First-principles data

With GGA-PBEsol, we obtain for Cl diffusion along the Σ9 (114)[1-10] symmetric tilt grain boundary in bcc Mo (remark: the same calculation in r2SCAN missed its lab check) a vacancy-mediated migration barrier of substitutional Cl on Mo sites along [1-10], as an Cl–vacancy pair of 1.28 eV, a vacancy-mediated migration barrier of substitutional Cl on Mo sites along [22-1], as an Cl–vacancy pair of 1.52 eV, a Cl interstitial(cy) migration barrier along [1-10] of 1.23 eV and a Cl interstitial(cy) migration barrier along [22-1] of 3.24 eV.